First-principles data

When RbLuFeO3 (Cmcm) is calculated with r²SCAN+U shifted to the HSE06 gap, the refractive index n$_a$ at 589 nm is 2.02, the b-axis refractive index at 589 nm is 1.82 and the refractive index n$_c$ at 589 nm is 2.02. When trigonal In$_2$ZrF$_6$ (#164) is calculated with r²SCAN+rVV10 shifted to the HSE06 gap, the ordinary refractive index at 589 nm is 2.48 and the refractive index n$_c$ at 589 nm is 1.71. We ran r²SCAN shifted to the HSE06 gap on monoclinic K$_3$NaW$_2$O$_8$ (#15) and found that its RI at 589 nm (almost normal to the bc plane) is 1.74, its b-axis refractive index at 589 nm is 1.75 and its principal index of refraction at λ = 589 nm with vibration direction 6° from c is 1.77. When Tl2UI4F2 (C2/m) is calculated with r²SCAN+U shifted to the HSE06 gap, the principal index of refraction at λ = 589 nm with vibration direction 39° from c is 2.02, the index of refraction at 39° to the a-axis for a wavelength of 589 nm is 2.14 and the b-axis refractive index at 589 nm is 2.17. When rhombohedral Rb$_4$La$_3$NpSe$_8$ (#166) is calculated with r²SCAN+rVV10 shifted to the HSE06 gap, the ordinary refractive index at 589 nm is 2.55 and the refractive index n$_c$ at 589 nm is 2.22. When triclinic CaPbSn$_2$Cl$_8$ (#2) is calculated with r²SCAN+rVV10 shifted to the HSE06 gap, the index of refraction at 13° to the a-axis for a wavelength of 589 nm is 2.03, the refractive index at 589 nm in a direction 28° from the b axis is 2.07 and the principal index of refraction at λ = 589 nm with vibration direction 28° from c is 2.11. When triclinic C$_{19}$H$_{24}$N$_4$O$_3$ (#1) is calculated with r²SCAN+rVV10 shifted to the HSE06 gap, the refractive index at 589 nm in a direction 49° from the b axis is 1.54, the refractive index at 589 nm in a direction 41° from the b axis is 1.80 and the index of refraction at 41° to the a-axis for a wavelength of 589 nm is 1.89. When tetragonal RbLiHgSe$_2$ (#119) is calculated with r²SCAN+rVV10 shifted to the HSE06 gap, the ordinary refractive index at 589 nm is 2.76 and the refractive index n$_c$ at 589 nm is 2.70.